First-principles data

glassy HfO2, reaction Hf-O + CH3OH → Hf-OCH3 + H-O of one molecule with one Hf-O bond, for cleavage of one 1.92 Å bond selected for a low transition-state energy, where the attacked Hf has 7 O neighbors and the departing O has 2 Hf neighbors, with an Hf–O–Hf angle of 113° / PBE0-D3(BJ) on r2SCAN+rVV10 geometries (remark: a learned potential made the glass) / theoretical electronic gap of the cell at k = 0 before the gas molecule enters: 6.44 eV
non-crystalline InGaZnO4, Ga atom (bonded to 4 O; 3.07 Å from the defect) at an O vacancy holding one H (charge +1; as H on metal; the missing O was bonded to 1 In, 1 Ga and 2 Zn; nearest metals Ga at 2.0 Å, Zn at 2.2 Å, Zn at 2.4 Å, In at 3.0 Å and Ga at 3.1 Å) / r2SCAN meta-GGA (remark: not checked against measurements; a learned potential made the glass; without the cell's charged background, about 0.2 eV higher per unit of positive charge; with the core hole its sign may differ) / Ga 1s binding energy shift in the initial-state approximation, relative to the Ga mean in the pristine film: 0.20 eV / Ga 1s binding energy shift without final-state effects, relative to the same atom in the absence of the defect: 0.20 eV
gas-phase dissociation IrCp(C2Me2)⁺ → Ir(C2Me2) + Cp⁺, C2Me2: 2-butyne / ωB97M-V//ωB97X-D3(BJ) (remark: not checked against measurements) / 0 K dissociation energy: 6.07 eV
the gas-phase ion-pair formation e⁻ + Mo(CO)(N2) → Mo(CO)⁻ + N2⁺ + e⁻ / ωB97M-V//ωB97X-D3(BJ) (remark: not checked against measurements; unsure, as CCSD(T) disagrees; a ground state's spin is unsure; spin-contaminated) / 0 K thermochemical limit for the reaction: 15.75 eV
layered hexagonal AlN (layers constrained to be planar) with 8.33% of all cations replaced by B, exclusively in alternate basal planes, no external stress, supercell composition Al44B4N48 / r2SCAN meta-GGA (remark: not checked against measurements) / ΔE vs. wurtzite (B4): 270.7 meV per formula unit
gas-phase ion-pair formation e⁻ + Si(CH2SiMe3)Cl3 → Si(CH2SiMe3)Cl2⁺ + Cl⁻ + e⁻ / ωB97M-V//ωB97X-D3(BJ) (remark: not checked against measurements) / 0 K thermochemical limit for the reaction: 7.85 eV
α-quartz SiO2(0001) surface with 9.7 geminal OH groups per nm², etch step (*O)2SiF2 + CH2F2(g) → (*O)SiF3 + *OCH2F (CH2F2 breaking the Si-O back bond), periodic slab with a lateral area of 1.44 nm² / r2SCAN+rVV10 (remark: this method missed its lab check on barriers; a lower path may exist) / activation energy E_a with respect to the adsorbed reactant state: 3.00 eV / energy of the transition state with respect to the infinitely separated reactants: 2.61 eV / energy barrier for the reverse reaction: 1.41 eV
amorphous oxide with a metal composition of In:Ga:Zn = 4:2:3, In atom (with a share of the trapped electrons; neighbours O at 2.10, 2.13 and 2.23 Å; nearest metal Zn at 2.61 Å; 4.19 Å from the defect) at an O vacancy holding one H (charge -1; as H on metal; the missing O was bonded to 3 In and 1 Zn; nearest metals In at 2.2 Å, In at 2.2 Å, Zn at 2.3 Å, In at 2.3 Å and Ga at 3.2 Å) / r2SCAN meta-GGA (remark: such values missed their lab check, which had only other elements; a learned potential made the glass; it may ionize in a larger cell; metals trap two of the electrons, and in HSE06 such forms are almost never as stable as charge +1) / ¹¹⁵In quadrupole coupling C_Q (eQV_zz/h): -244 MHz / electric field gradient asymmetry parameter: 0.81
amorphous In-Zn oxide (In:Zn = 1:1), Zn atom (neighbours O at 1.87, 1.93 and 2.12 Å; nearest metal In at 2.90 Å; 2.32 Å from the defect) at an O vacancy holding one H (charge 0; as H on metal; the missing O was bonded to 2 In and 2 Zn; nearest metals In at 2.0 Å, Zn at 2.1 Å, In at 2.2 Å, Zn at 2.3 Å and Zn at 3.0 Å) / HSE06 on r2SCAN geometries (remark: a learned potential made the glass; it may ionize in a larger cell; this form is never the stable one in HSE06) / s-orbital spin population in the atom's PAW sphere: 0.028 electrons / n_p↑ − n_p↓ within the atomic PAW sphere: 0.039 electrons / d-projected spin population within the atomic PAW sphere: 0.014 electrons
single Co adatom on one layer of pseudomorphic Al on Ru(0001) / r2SCAN+rVV10 (remark: this method missed its lab check on metal adatoms; functionals disagree on its spin; the added element's arrangement is assumed) / atomic adsorption energy with respect to the isolated atom (negative means binding): -3.354 eV
the reaction Ir(EtCp)(chd)* + O* → Ir(chd)* + cyclo[C(CH2CH3)(O)CHCHCHCH]* on Ir(111), chd: 1,3-cyclohexadiene / optB88-vdW//rev-vdW-DF2 (remark: this method puts whole depositions too far uphill) / reaction energy at infinite separation of the adsorbed species: -2.35 eV
nickel monoaluminide [Pm-3m, cubic], S in an interstitial position, S at its preferred site, with 4 Ni and 2 Al in its coordination shell / r2SCAN meta-GGA / QTAIM atomic charge q(S): -1.46 e / S Bader volume: 15.9 Å^3
adsorbed Cl atom on Co/Si-terminated CoSi(100) in the presence of preadsorbed Si (16.6 atoms nm⁻²), simulation cell of 1.56 nm² in the surface plane / RPBE//rev-vdW-DF2 (remark: the same calculation in rev-vdW-DF2 missed its lab check on clean surfaces; the surface itself rearranges; the layer rearranges into a lower form than its reference; the clean surface's cell may differ in width) / shift in adsorption energy vs. the clean surface (positive if weaker): -0.93 eV
clean W(110) surface, reaction EtOH → C2H5O* + H* (by C-H scission; EtOH = ethanol), lateral cell area: 1.13 nm² / RPBE//r2SCAN+rVV10 (remark: r2SCAN+rVV10 missed its lab check on barriers) / reaction barrier from the adsorbed state: 0.94 eV / energy of the transition state with respect to the separated reactants: 0.70 eV
elemental silicon [Fd-3m, cubic], indium on a silicon site at a coherent twin boundary (CTB) on (111), in the q = -1 charge state / r2SCAN (VASP) / Bader charge on In at the site closest to the fault plane: 0.2 e / minimum In–Si separation for the site nearest the fault plane: 2.515 Å / off-center displacement of In at the site closest to the fault plane: 0.01 Å / Bader charge of In far from the fault: 0.2 e / shortest nearest-neighbour distance d(In–Si) at a site remote from the fault: 2.511 Å / off-center displacement of In far from the fault: 0.00 Å
the reaction BN* → B* + N* on Ni/Si-terminated NiSi(111) / harmonic transition-state theory on rev-vdW-DF2 (remark: this method missed its lab check on barriers; a lower minimum than the products' lies just after the saddle; the barrier may be far too high, as the path may not begin at the reactant's lowest pose) / log10 of the reverse rate constant in s⁻¹ at 300 °C, per site at unit coverages: 3.0
the gas-phase ion-pair formation e⁻ + PtCl(CO)2 → Pt(CO)2⁺ + Cl⁻ + e⁻ / B2GP-PLYP-D3(BJ)//ωB97X-D3(BJ) (remark: not checked against measurements) / 0 K thermochemical limit for the reaction: 7.59 eV
native oxide of molybdenum, modeled as amorphous MoO3 with 4.1 OH per nm², reaction O-H* + Hf(NMe2)4 → O-Hf(NMe2)3* + HNMe2 (Hf(NMe2)4 = tetrakis(dimethylamido)hafnium) at a full inhibitor layer of ethanol (bound by EtOH + OH* → C2H5O* + H2O; 3.4 per nm²), less one molecule per cell,, lateral cell area: 1.46 nm² / rev-vdW-DF2//r2SCAN+rVV10 (remark: not checked against measurements; a structure isn't fully relaxed; from a constrained structure, not a true saddle; its electronic state is in doubt; may be too low, as electrons probably enter the slab's coarsely sampled conduction band; one patch of a glass that a learned potential made; the true top may be higher) / reaction barrier from the adsorbed state: 0.15 eV
Cl atom elimination from Si(SiH3)Cl2 upon gas-phase electron capture to leave the Si(SiH3)Cl⁻ anion / r2SCAN-D4//ωB97X-D3(BJ) (remark: not checked against measurements) / 0 K thermochemical limit for the reaction: 2.00 eV
zincblende SiGe [F-43m, cubic], germanium–silicon divacancy, an ordered alloy, charge +1, spin 1/2, about Cs symmetry, nucleus: Si with 4 Ge at 2.40 to 2.41 Å, 3.92 Å from the atom with the most spin / DD-PBE0 on HSE06 geometries / N↑ − N↓ in the atom's Voronoi cell: 0.034 electrons
lead zirconate titanate 50/50 [R3m, rhombohedral], W in an interstitial position, using elemental reference phases for the atomic chemical potentials / rev-vdW-DF2 with HSE06 band edges (remark: a lower state may be missing; an unsure finite-size correction; not checked against measurements) / formation energy ΔE_f with the Fermi level at the center of the bandgap: 1.98 eV / lowest-formation-energy charge state at midgap: 6 e
cobalt metal [P63/mmc, hexagonal], cleavage fracture on a (0001) plane decorated with Si_Co substitutional defects, Γ_Si = 4.78 nm⁻² (1 per 4 primitive 2D cells), cell charge q = 0, cleaved between atomic planes spaced by 1.98 Å / RPBE on rescaled PBEsol geometries (remark: the same calculation in PBEsol missed its lab check) / change in relaxed cleavage energy per silicon atom (energy of segregation from the crystal to the cleaved surface, negative means embrittlement): -0.49 eV / relative change in relaxed cleavage energy compared with the pristine crystal: -9.5 %
aluminium arsenide, Mg-for-Al substitution, net charge -1 per defect, number density 1 x 10^20/cm^3, scattering by free charge carriers excluded / HSE06 (partly with r2SCAN force constants) + T-matrix and Boltzmann transport (remark: the same calculation in r2SCAN missed its lab check on dopants that give free carriers; the defect's scattering is probably a little low) / average phonon-defect scattering rate at 0.5 THz due to force-constant changes only: 0.0091 ns⁻¹ / average phonon-defect scattering rate at 1 THz due to force-constant changes only: 0.16 ns⁻¹ / average phonon-defect scattering rate at 1.5 THz due to force-constant changes only: 1.2 ns⁻¹ / average phonon-defect scattering rate at 2 THz due to force-constant changes only: 11 ns⁻¹ / average phonon-defect scattering rate at 3 THz due to force-constant changes only: 58 ns⁻¹ / average phonon-defect scattering rate at 4 THz due to force-constant changes only: 33 ns⁻¹
Rh monomer on the bare TiN(111) surface with Ti termination / transition-state theory on rev-vdW-DF2 (remark: the same calculation in r2SCAN+rVV10 missed its lab check on barriers; the program warned about an electronic state) / hopping rate per path in the easiest direction at 25 °C: 5.1e+08 s⁻¹ / hopping rate per path in the easiest direction at 100 °C: 2.6e+09 s⁻¹ / hopping rate per path in the easiest direction at 250 °C: 1.7e+10 s⁻¹ / hopping rate per path in the easiest direction at 400 °C: 4.7e+10 s⁻¹
amorphous oxide with a metal composition of In:Ga:Zn = 2:1:1, In atom (bonded to 5 O; 3.48 Å from the defect) at an O vacancy (charge +2; the missing O was bonded to 3 In; nearest metals In at 2.2 Å, In at 2.5 Å, Ga at 2.7 Å, Zn at 2.7 Å and Zn at 2.8 Å) / HSE06 on r2SCAN geometries (remark: such values missed their lab check, which had only other elements; a learned potential made the glass; includes a lasting rearrangement of the glass) / ¹¹⁵In quadrupole coupling C_Q (eQV_zz/h): -66 MHz
gaseous In(NH3)⁻, triplet, in loosely held pieces, anion of: ammineindium / ωB97X-D3(BJ) / In Hirshfeld charge: -0.94 e / In Hirshfeld spin population: 1.91
Langmuir–Hinshelwood reaction between Mo(NH)F3* and H* giving Mo(NH)F2* and HF* on Mo/N-terminated beta-Mo2N(001) / RPBE//rev-vdW-DF2 / ΔE‡ from the separately adsorbed reactants: 2.26 eV
C10H15N2O8⁻ in water, singlet, protonated at amine N ×2 and carboxyl O; ligand, in any protonation state: ethylenediaminetetraacetate / B3LYP-D4/C-PCM with no outer waters / O-H bond distance (most positive H): 0.977 Å / zero-point energy correction: 719.2 kJ/mol
half-Heusler NiMgSb, relaxed using the r2SCAN functional / HSE06 + Boltzmann transport with a constant mean free path (remark: not checked against measurements) / relative resistivity change in a transverse magnetic field (orbital effect, averaged over three axes, B times mean free path of 100 T nm): 0.61 % / relative resistivity change in a transverse magnetic field (orbital effect, averaged over three axes, B times mean free path of 1000 T nm): 18 % / orbital Δρ_∥/ρ_0 averaged over three axes at Bℓ = 100 T·nm: 0.65 % / orbital Δρ_∥/ρ_0 averaged over three axes at Bℓ = 1000 T·nm: 17 %
dissociative electron attachment to gas-phase SiH2(CF3) forming CF3⁻ and SiH2 / ωB97M-V//ωB97X-D3(BJ) (remark: not checked against measurements) / 0 K thermochemical limit for the reaction: 0.72 eV
unsaturated Ga bond with As_2O back-bonds near the interface of Al2O3 on cation-terminated In0.5Ga0.5As(001), 0.5 Å into the In0.5Ga0.5As from interface 1, the upper cation-terminated (001) face of In0.5Ga0.5As against Al2O3, total charge 0, reaction: Ga-H → bare Ga + H in a nearby bond / HISS (remark: one path at one site in one model; the bonds that change differ from those named; the products have a lower arrangement; not checked against measurements) / barrier height for the reverse reaction: 0.51 eV / ΔE = E_final − E_initial: 1.45 eV
reaction Ti(N(CH3)2)2Cl* + Al(CH3)3Cl* → Ti(N(CH3)2)2(CH3)Cl* + Al(CH3)2Cl* on Al-terminated γ-TiAl(110) / harmonic transition-state theory on rev-vdW-DF2 (remark: this method missed its lab check on barriers; a lower minimum lies just before the saddle; only an estimate, as no saddle converged) / common logarithm of the rate constant of the forward reaction in s⁻¹ per site, at 200 °C and unit coverages: -3.3 / common logarithm of the rate constant of the forward reaction in s⁻¹ per site, at 300 °C and unit coverages: -0.6 / common logarithm of the rate constant of the forward reaction in s⁻¹ per site, at 400 °C and unit coverages: 1.3